compound & space group & system & functional & remark & result & measured \\
\hline
ZrNCl (β form, freestanding monolayer) with O in place of one Cl atom & - & - & HSE06 & one charge is never the lowest in HSE06 (negative U); such values missed their lab check & donor level (+1/0) above E_v 1.34 eV; donor ionization energy (+1/0) 1.55 eV; position of the +1/0 defect transition level relative to E_vac -6.09 eV; acceptor ionization energy (0/−1) 0.39 eV; acceptor level (0/−1) below E_c 2.50 eV; position of the 0/-1 defect transition level relative to E_vac -7.04 eV & - \\
A-La2O3 & - & Ge incorporated on the La sublattice (Ge_La), minimum-energy configuration at every charge state & HSE06 & not checked against measurements & transition level (+1/−1) above E_v 3.43 eV; ∂(ε(+1/-1) − E_VBM)/∂P 15 meV/GPa; d(E_C − E_T)/dp, +1/-1 level -10 meV/GPa & - \\
3C-SiC & - & Ag incorporated on the C sublattice (Ag_C) & HSE06 + a hydrogenic model with r2SCAN's band mass & less sure for a partly filled d or f shell & donor level (+1/0) above E_v 2.19 eV; donor ionization energy (+1/0) 0.04 eV & - \\
hafnium oxide (HfO2) & Pca21 & interstitial C (C_i) & r2SCAN with HSE06 band edges & a lower state may be missing; the host's gap may be too narrow & acceptor ionization energy (0/−1) 3.55 eV; acceptor level (0/−1) below E_c 2.53 eV; double acceptor level (−1/−2) above E_v 3.81 eV; double acceptor level (−1/−2) below E_c 2.27 eV & - \\
ferroelectric LiNbO3 & R3c & interstitial Ru & G0W0 from r2SCAN + r2SCAN relaxation energies & a lower state may be missing; less sure for a partly filled d or f shell; a charge may not be stable; the host's gap is unsure; the guest may have taken a host atom's site; not converged with the cell's size; not checked against measurements & triple donor level (+3/+2) above E_v 2.96 eV & - \\
diamond cubic Si & Fd-3m & Ag substitutional (Ag_Si), total spin moment of 2 μB in the +1 charge state and 1 μB in the 0 charge state & DD-r2SCAN & the spin is unsure & donor level (+1/0) above E_v 0.26 eV; donor ionization energy (+1/0) 0.89 eV & Si (Fd-3m): defect level above the valence band = 0.405 eV (for Ag, donor), defect level below the conduction band = 0.79 eV (for Ag, donor) \\
diamond-cubic Ge & - & Ba substitutional (Ba_Ge) & r2SCAN with HSE06 band edges & an unsure finite-size correction; not converged with the cell's size; spin-orbit coupling matters here, and is left out; a charge may not be stable; this method missed its lab check & acceptor ionization energy (0/−1) 0.36 eV; acceptor level (0/−1) below E_c 0.40 eV & - \\
interstitial Ga atom in phosphosilicate glass with P/Si ratio 1/8 & - & average of the lowest-energy sites of the cells & r2SCAN+rVV10 on r2SCAN geometries & not checked against measurements; the glass is a bond-switching model & transition level (+3/+1) above E_v 0.67 eV; donor level (+1/0) above E_v 4.52 eV & - \\
Sn on Se's site in free-standing monolayer InSe & - & - & dielectric-dependent range-separated hybrid r2SCAN & such values missed their lab check & donor level (+1/0) above E_v 0.77 eV; donor ionization energy (+1/0) 2.40 eV; position of the +1/0 defect transition level relative to E_vac -6.17 eV; acceptor ionization energy (0/−1) 2.33 eV; acceptor level (0/−1) below E_c 0.85 eV; position of the 0/-1 defect transition level relative to E_vac -4.62 eV & - \\
substitutional Sn on the Mo site in freestanding 2H-MoS2 monolayer & - & - & rev-vdW-DF2 & such values missed their lab check & double acceptor level (−1/−2) above E_v 1.79 eV; double acceptor level (−1/−2) below E_c -0.07 eV; position of the -1/-2 defect transition level relative to E_vac -4.37 eV & - \\
CuAu-I Ga0.5Al0.5As & - & interstitial C (C_i), ordered alloy & DD-RSH-CAM & a lower state may be missing; this method missed its lab check & donor level (+1/0) above E_v 0.49 eV; donor ionization energy (+1/0) 1.55 eV & - \\
B1 MgO & - & interstitial Ag (Ag_i) & G0W0 from r2SCAN + r2SCAN relaxation energies & a lower state may be missing; less sure for a partly filled d or f shell; an unsure finite-size correction; the host's gap may be too narrow; not converged with the cell's size; not checked against measurements & double donor level (+2/+1) above E_v 1.29 eV & - \\
substitutional Cr on the Mo site in freestanding MoSi2N4 monolayer & - & - & dielectric-dependent range-separated hybrid r2SCAN & such values missed their lab check & donor level (+1/0) above E_v 0.13 eV; donor ionization energy (+1/0) 2.72 eV; position of the +1/0 defect transition level relative to E_vac -5.90 eV; acceptor ionization energy (0/−1) 2.34 eV; acceptor level (0/−1) below E_c 0.51 eV; position of the 0/-1 defect transition level relative to E_vac -3.69 eV & - \\
wurtzite CdS & P63mc & interstitial H & r2SCAN+rVV10 with HSE06 band edges & - & transition level (+1/−1) above E_v 2.00 eV; transition level (+1/−1) below E_c 0.23 eV & - \\
Sn on W's site in free-standing monolayer 2H-WS2 & - & - & r2SCAN+rVV10 & such values missed their lab check & donor level (+1/0) above E_v 0.15 eV; donor ionization energy (+1/0) 1.82 eV; position of the +1/0 defect transition level relative to E_vac -5.80 eV; acceptor ionization energy (0/−1) 1.08 eV; acceptor level (0/−1) below E_c 0.89 eV; position of the 0/-1 defect transition level relative to E_vac -4.87 eV & - \\
ferroelectric orthorhombic ZrO2 & - & interstitial Mg (Mg_i) & DD-RSH-CAM & the carriers may be the host's own; a lower state may be missing; this method missed its lab check & transition level (+2/0) above E_v 5.40 eV; transition level (+2/0) below E_c 1.07 eV & - \\
tetragonal GeO2 & - & Ga incorporated on the Ge sublattice (Ga_Ge) & DD-RSH-CAM & a lower state may be missing; the host's gap may be too wide; this method missed its lab check & donor level (+1/0) above E_v 0.41 eV; donor ionization energy (+1/0) 4.82 eV; acceptor ionization energy (0/−1) 1.43 eV; acceptor level (0/−1) below E_c 3.80 eV & - \\
Al7 B1 N8 & Cm & P incorporated on the B sublattice (P_B), ordered alloy & r2SCAN with HSE06 band edges & the host's gap may be too narrow & transition level (+2/0) above E_v 3.44 eV; transition level (+2/0) below E_c 1.64 eV; transition level (0/−2) above E_v 4.13 eV; transition level (0/−2) below E_c 0.96 eV & - \\
wurtzite ZnO & P63mc & P on O's site & HSE06 & the host's gap may be too narrow; not checked against measurements & transition level (+4/+3) above E_v 1.39 eV; transition level (+4/+3) below E_c 1.15 eV; transition level (+3/+1) above E_v 1.39 eV; transition level (+3/+1) below E_c 1.15 eV; donor level (+1/0) above E_v 1.43 eV; donor ionization energy (+1/0) 1.12 eV & - \\
Ge on Se's site in free-standing monolayer 1T-PtSe2 & - & - & dielectric-dependent range-separated hybrid r2SCAN & an unsure charge correction; such values missed their lab check & double acceptor level (−1/−2) above E_v 2.64 eV; double acceptor level (−1/−2) below E_c -0.17 eV; position of the -1/-2 defect transition level relative to E_vac -3.80 eV & - \\
zinc-blende InP & - & O incorporated on the P sublattice (O_P), total spin moment of 0 μB in the +1 charge state and 1 μB in the 0 charge state & HSE06 & - & donor level (+1/0) above E_v 1.14 eV; donor ionization energy (+1/0) 0.21 eV & - \\
α-Al2O3 & R-3c & Se incorporated on the O sublattice (Se_O), total spin moment of 0 μB in the +4 charge state and 1 μB in the +3 charge state & HISS & it has rearranged away from the named sites; one charge is never the lowest (negative U); an unsure charge correction; this method missed its lab check & transition level (+4/+3) above E_v 3.96 eV; transition level (+4/+3) below E_c 5.49 eV & - \\
α-quartz SiO2 & P3221 & interstitial Li, net spin 1 μB at charge 0 and 0 μB at charge -1 & DD-r2SCAN & one charge is never the lowest (negative U) & acceptor ionization energy (0/−1) 8.00 eV; acceptor level (0/−1) below E_c 2.58 eV & - \\
hexagonal BN & - & Ag incorporated on the B sublattice (Ag_B) & r2SCAN+rVV10 with HSE06 band edges + a polaron self-interaction correction & less sure for a partly filled d or f shell; may be too deep; the host's gap may be too narrow & double acceptor level (−1/−2) above E_v 4.19 eV; double acceptor level (−1/−2) below E_c 1.33 eV & - \\
zinc-blende Si0.5Ge0.5 & - & Pd incorporated on the Si sublattice (Pd_Si), ordered alloy, total magnetic moment 1 μB for q = +1 and 0 μB for q = 0 & DD-r2SCAN & the same atoms are lower as another defect; the spin is unsure & donor level (+1/0) above E_v 0.25 eV; donor ionization energy (+1/0) 0.85 eV & - \\
intralayer Si interstitial in free-standing monolayer 2H-MoSe2 & - & - & dielectric-dependent range-separated hybrid r2SCAN & the defect holds the carrier little better than the perfect sheet does; the same atoms are lower as another defect; a charge is only barely stable; such values missed their lab check & acceptor ionization energy (0/−1) 2.35 eV; acceptor level (0/−1) below E_c 0.08 eV; position of the 0/-1 defect transition level relative to E_vac -3.63 eV & - \\
wurtzite AlN & P63mc & Li–H complex (Li_Al–H_i), minimum-energy configuration at every charge state & DD-r2SCAN & the spin is unsure; not checked against measurements & donor level (+1/0) above E_v 1.04 eV; ∂(ε(+1/0) − E_VBM)/∂P -5 meV/GPa; d(E_C − E_T)/dp, +1/0 level 49 meV/GPa & - \\
Zn on Mo's site in free-standing monolayer 2H-MoTe2 & - & - & rev-vdW-DF2 & such values missed their lab check & donor level (+1/0) above E_v 0.04 eV; donor ionization energy (+1/0) 1.07 eV; position of the +1/0 defect transition level relative to E_vac -5.04 eV; acceptor ionization energy (0/−1) 0.59 eV; acceptor level (0/−1) below E_c 0.51 eV; position of the 0/-1 defect transition level relative to E_vac -4.49 eV & - \\
zinc-blende InSb & F-43m & interstitial N (N_i) & r2SCAN+rVV10 with HSE06 band edges & an unsure finite-size correction; a lower state may be missing; spin-orbit coupling matters here, and is left out; this method missed its lab check & donor level (+1/0) above E_v 0.15 eV; donor ionization energy (+1/0) 0.21 eV & - \\
ordered Sc0.125Al0.875N & Cm & La incorporated on the Sc sublattice (La_Sc), ordered alloy & r2SCAN with HSE06 band edges + a polaron self-interaction correction & less sure for a partly filled d or f shell; the host's gap may be too narrow & donor level (+1/0) above E_v 1.25 eV; donor ionization energy (+1/0) 4.10 eV & - \\
cubic Y2O3 & Ia-3 & Sb on Y's site, on the 8a site with 6 O neighbours at a mean 2.28 Å & HSE06 & the host's gap may be too narrow & transition level (+2/0) above E_v 3.13 eV; transition level (+2/0) below E_c 2.52 eV; transition level (0/−2) above E_v 4.60 eV; transition level (0/−2) below E_c 1.06 eV & - \\
monoclinic As2Se3 & P21/c & interstitial Cl & HSE06 & a lower state may be missing; this method missed its lab check & transition level (+1/−1) above E_v 0.83 eV; transition level (+1/−1) below E_c 1.23 eV & - \\